According to DFT (LDA), L12 TiIr₃ (#221) (remark: doubtful: it includes the strain energy of another functional's geometry) has an enthalpy of formation of -0.74 eV atom⁻¹.
At the r2SCAN+D3(BJ) level, a sheet of ZrSnSSe3 (Pmn21) (1 layer) shows an enthalpy of formation of -0.93 eV atom⁻¹.
According to MS-PBEl, Hg₃S₂Te (#9) (remark: doubtful: it includes the strain energy of another functional's geometry) has an enthalpy of formation of -0.11 eV atom⁻¹.
At the DFT-HSE06 level, SnSi₃C (#160) (remark: doubtful: it includes the strain energy of another functional's geometry) shows an enthalpy of formation of 0.50 eV atom⁻¹.
According to HSE06+D3(BJ), SbAs3P12 (R3m) (remark: doubtful: it includes the strain energy of another functional's geometry) has an enthalpy of formation of 0.16 eV atom⁻¹.
According to MS0, Cd₅Hg₇S₁₂ (#6) (remark: doubtful: it includes the strain energy of another functional's geometry) has an enthalpy of formation of -0.35 eV atom⁻¹.
At the DFT-PBEsol level, La₄Pt₆ZnHgSn₈ (#121) shows an enthalpy of formation of -0.82 eV atom⁻¹.
At the DFT-PBEsol level, Zr₂TiGe₂ (#127) shows an enthalpy of formation of -0.85 eV atom⁻¹.
According to r2SCAN+SOC, Y₂Pd₅Si₂ (#123) has an enthalpy of formation of -0.98 eV atom⁻¹.
According to MACE-MPA-0 (machine-learned potential), Li₂MgZrSe₄ (#10) has an enthalpy of formation of -1.30 eV atom⁻¹.
According to DFT (LDA), Sn2GeSi4C3 (Cm) (remark: doubtful: it includes the strain energy of another functional's geometry) has an enthalpy of formation of 0.34 eV atom⁻¹.
According to vdW-DF-C09, W₂Mo₂S₂Te₅Se (#8) (remark: doubtful: it includes the strain energy of another functional's geometry) has an enthalpy of formation of -0.37 eV atom⁻¹.
According to DFT-HSE06, Pd₂Ag₇ (#162) (remark: doubtful: it includes the strain energy of another functional's geometry) has an enthalpy of formation of -0.07 eV atom⁻¹.
At the SevenNet-l3i5 (machine-learned potential) level, LaAu₂ZnAl₂ (#164) shows an enthalpy of formation of -0.57 eV atom⁻¹.
At the PET-OMat-S (machine-learned potential) level, Fe₇Ga₃ (#12) shows an enthalpy of formation of -0.11 eV atom⁻¹.
According to PET-MAD-S 1.6 (machine-learned potential), Rb₂Au₂SeTe (#38) has an enthalpy of formation of -0.82 eV atom⁻¹.